According to r²SCAN+rVV10, a surface Ge atom (bonded to 3 Ge, and to O of the adsorbate; 0.6 Å below the adsorbate-free surface's top heavy atom) beside intact adsorbed hexafluoroacetylacetone (enol) on pristine p(2×2)-reconstructed Ge(100) with buckled dimers (surface concentration Γ = 0.78 nm⁻²) has a shortest Ge–Ge bond length of 2.45 Å, a largest bond length d(Ge–Ge) of 2.48 Å and a distance from surface Ge to the bonded O atom of the adsorbate of 1.89 Å.